Calculations on the recoil ejection of Hf from the surface of monoclinic HfO$_2$($\bar{1}$11) with a hydroxylated surface of 2.3 μ1-OH and 2.3 bridging OH per nm², in which 4.6 OH per nm² were replaced by F (kick along the outward normal to the Hf atom, which has 5 Hf-O and 2 Hf-F bonds to the surface and lies 1.19 Å below the highest atom, 1.31 nm² cell at 0 K, one trajectory after a recoil of 22.85 eV, the departing fragment being the kicked atoms with any ligands that hung on them, less any that have broken away) with r2SCAN molecular dynamics yield a magnetic moment within the departing fragment's atomic spheres (at 10.35 fs) of 0.00 μB, a magnetic moment within the departing fragment's atomic spheres (at 22.14 fs) of 0.00 μB, a magnetic moment within the departing fragment's atomic spheres (at 35.44 fs) of 0.00 μB, a magnetic moment within the departing fragment's atomic spheres (at 48.32 fs) of 0.00 μB, a magnetic moment within the departing fragment's atomic spheres (at 67.9 fs) of 0.00 μB and a magnetic moment within the departing fragment's atomic spheres (at 95.57 fs) of 0.00 μB.